r²SCAN predicts that an Y atom occupying a Si lattice site in zinc-blende SiGe (F-43m) (an ordered alloy, charge -1, atom: Si with 4 Ge at 2.41 to 2.43 Å and 1 Y at 3.26 Å, 2.4 Å from the defect) (remark: leaves out electrons in basins with no nucleus) has a ground-state partial charge on silicon from Bader analysis of 0.10 e and a change in Si Bader charge relative to the perfect crystal of -0.25 e.

r2SCAN+rVV10 gives the 4-cation-layer rutile (P42/mnm) GeO2(110) slab in vacuum (2×1 cell, with 5 H2O taken up on each face per 36 Å² cell) (remark: not checked against measurements) an energy relative to bulk rutile (P42/mnm) and isolated H2O at 0 K of -274.6 meV per cation.

r²SCAN gives a Ga atom (bonded to 4 O at 1.82 to 1.86 Å) in reduced-density amorphous InGaZnO4 (ρ = 5.24 g cm⁻³) (defect-free, quenched sample 3) (remark: such values missed their lab check; a learned potential made the glass) a ⁷¹Ga quadrupolar coupling constant C_Q of -15.3 MHz and an electric field gradient asymmetry parameter of 0.75.

a collision-limit estimate on ωB97M-V//PBE0-D3(BJ) gives the gas-phase reaction Rh(EtCp)(chd) → Rh(chd) + EtCp (chd: 1,3-cyclohexadiene) (remark: not checked against measurements; unsure, as CCSD(T) disagrees; a structure keeps a stray imaginary mode) a log10 of an upper bound on the high-pressure rate constant in s⁻¹ at 200 °C of -26.2, a log10 of an upper bound on the high-pressure rate constant in s⁻¹ at 300 °C of -17.9 and a log10 of an upper bound on the high-pressure rate constant in s⁻¹ at 400 °C of -12.1.

r²SCAN gives lanthanum-doped GaN, hexagonal BN-like polymorph with planarity enforced, 8.33% cation-site doping (stress-free, one quasi-random Ga44La4N48 cell) (remark: not checked against measurements) a total energy difference with respect to the wurtzite phase of 438.1 meV per formula unit.

HSE06 on r2SCAN geometries gives a Zn atom (bonded to 4 O; 3.86 Å from the defect) at an O vacancy holding one H (charge +1; as H on metal; the missing O was bonded to 1 In and 2 Zn; nearest metals Zn at 1.8 Å, Zn at 1.9 Å, In at 2.8 Å, Zn at 2.8 Å and Zn at 3.3 Å) in amorphous phase of In-Ga-Zn-O with 1:1:2 cation stoichiometry (remark: such values missed their lab check; a learned potential made the glass) a ⁶⁷Zn quadrupolar coupling constant C_Q of -22.0 MHz.

vdW-DF2 gives SiH4 adsorbed on bare Re(0001) (coverage 0.95 per nm², intact) (remark: the same calculation in r2SCAN+rVV10 missed its lab check; partly dissociated, with a bond stretched by over 18%) an adsorbate binding energy E_b (more negative = stronger binding) of -1.28 eV.

r²SCAN gives an extra Ca atom in amorphous SiO2 (charge +1, Fermi level at mid-gap, mean over cells' lowest sites) (remark: not checked against measurements; a learned potential made the glass) a dissolution energy relative to bulk Ca of -0.99 eV and a solution energy referenced to the isolated Ca atom of -3.09 eV.